Simulation summary

anatase TiO2 (I41/amd), Ga on Ti's site / HSE (remark: this charge state isn't settled) / distance between Ga and its nearest neighbor O in the +3 charge state 1.83 angstrom / Ga off-site displacement, q = +3 0.28 angstrom / distance between Ga and its nearest neighbor O in the +2 charge state 1.81 angstrom / Ga off-site displacement, q = +2 0.56 angstrom / distance between Ga and its nearest neighbor O in the -1 charge state 1.96 angstrom / Ga off-site displacement, q = -1 0.00 angstrom
cubic strontium titanium oxide, Sr-site Ga / DD-RSH-CAM / distance between Ga and its nearest neighbor O in the +1 charge state 1.92 angstrom / Ga off-site displacement, q = +1 1.09 angstrom / distance between Ga and its nearest neighbor O in the -1 charge state 2.67 angstrom / Ga off-site displacement, q = -1 0.12 angstrom
zirconium oxide (ZrO2) (Pca21), Zr-site Ga / DD-RSH-CAM (remark: this charge state isn't settled) / distance between Ga and its nearest neighbor O in the +1 charge state 1.86 angstrom / Ga off-site displacement, q = +1 0.42 angstrom / distance between Ga and its nearest neighbor O in the -1 charge state 1.95 angstrom / Ga off-site displacement, q = -1 0.19 angstrom / distance between Ga and its nearest neighbor O in the -3 charge state 2.14 angstrom / Ga off-site displacement, q = -3 0.17 angstrom
alpha-quartz germanium oxide, Ge-site Ga / DD-RSH-CAM / distance between Ga and its nearest neighbor O in the +3 charge state 1.74 angstrom / Ga off-site displacement, q = +3 2.05 angstrom / distance between Ga and its nearest neighbor O in the 0 charge state 1.76 angstrom / Ga off-site displacement, q = 0 0.26 angstrom / distance between Ga and its nearest neighbor O in the -1 charge state 1.80 angstrom / Ga off-site displacement, q = -1 0.06 angstrom
yttrium aluminum garnet (Y3Al5O12), Al-site Ga, Wyckoff position 24d, coordinated by 4 O at an average distance of 1.77 Å / DD-RSH-CAM (remark: this charge state isn't settled) / distance between Ga and its nearest neighbor O in the +2 charge state 1.74 angstrom / Ga off-site displacement, q = +2 0.76 angstrom / distance between Ga and its nearest neighbor O in the +1 charge state 1.83 angstrom / Ga off-site displacement, q = +1 0.01 angstrom / distance between Ga and its nearest neighbor O in the 0 charge state 1.83 angstrom / Ga off-site displacement, q = 0 0.00 angstrom
tetragonal PbTiO3 (P4mm), Ga on Ti's site / HSE (remark: this charge state isn't settled) / distance between Ga and its nearest neighbor O in the +1 charge state 1.88 angstrom / Ga off-site displacement, q = +1 0.12 angstrom / distance between Ga and its nearest neighbor O in the -1 charge state 1.83 angstrom / Ga off-site displacement, q = -1 0.09 angstrom
Pb2ZrTiO6 (R3m), Ga on Zr's site / r²SCAN / distance between Ga and its nearest neighbor O in the +1 charge state 1.87 angstrom / Ga off-site displacement, q = +1 0.31 angstrom / distance between Ga and its nearest neighbor O in the -1 charge state 1.93 angstrom / Ga off-site displacement, q = -1 0.09 angstrom
MgAl2O4 spinel (Fd-3m), Ga on Mg's site / HSE / distance between Ga and its nearest neighbor O in the 0 charge state 2.00 angstrom / Ga off-site displacement, q = 0 0.00 angstrom / distance between Ga and its nearest neighbor O in the -1 charge state 2.13 angstrom / Ga off-site displacement, q = -1 0.01 angstrom
ferroelectric lithium metatantalate, Li-site Ga / r²SCAN / distance between Ga and its nearest neighbor O in the +2 charge state 1.95 angstrom / Ga off-site displacement, q = +2 0.12 angstrom / distance between Ga and its nearest neighbor O in the 0 charge state 2.21 angstrom / Ga off-site displacement, q = 0 0.41 angstrom
zircon-type hafnium orthosilicate, Hf-site Ga / HSE / distance between Ga and its nearest neighbor O in the -3 charge state 2.29 angstrom / Ga off-site displacement, q = -3 0.00 angstrom
zirconium orthosilicate (ZrSiO4) (I41/amd), Zr-site Ga / r²SCAN / distance between Ga and its nearest neighbor O in the +1 charge state 1.94 angstrom / Ga off-site displacement, q = +1 0.40 angstrom / distance between Ga and its nearest neighbor O in the 0 charge state 1.97 angstrom / Ga off-site displacement, q = 0 0.26 angstrom / distance between Ga and its nearest neighbor O in the -3 charge state 2.28 angstrom / Ga off-site displacement, q = -3 0.00 angstrom
rhombohedral yttrium oxide fluoride, Y-site Ga / r²SCAN (remark: this charge state isn't settled) / distance between Ga and its nearest neighbor O in the +3 charge state 1.84 angstrom / Ga off-site displacement, q = +3 0.67 angstrom / distance between Ga and its nearest neighbor O in the +2 charge state 1.88 angstrom / Ga off-site displacement, q = +2 0.53 angstrom / distance between Ga and its nearest neighbor O in the +1 charge state 1.86 angstrom / Ga off-site displacement, q = +1 0.42 angstrom